* BiIn₂Ni₄Ti₄Sb (#82), -1% biaxial strain in the (001) plane: HSEsol (remark: without LO-TO splitting) highest phonon wavenumber at q = 0 (without LO–TO splitting) 285 cm⁻¹
* La₂SSe₂ (#71): DFT (r2SCAN) (remark: without LO-TO splitting) highest phonon wavenumber at q = 0 (without LO–TO splitting) 225 cm⁻¹
* Sc3Sb2Te (P-3m1): hybrid DFT (HSE06) (remark: without LO-TO splitting) highest phonon wavenumber at q = 0 (without LO–TO splitting) 223 cm⁻¹
* Al₃Cu₂ (#164), +2% uniaxial strain along [11-20], other dimensions held: DFT (r2SCAN) (remark: without LO-TO splitting) highest phonon wavenumber at q = 0 (without LO–TO splitting) 355 cm⁻¹